DFT results

## CsMg4P2As [P4/mmm, #123]
PBEsol results
incompressibility: 30 GPa